Task: estimate the HSE06 hybrid DFT result for the (010) surface of Ca2AuGe2 (C2/m) (8.9 Å film).
Answer: electron work function 3.36 eV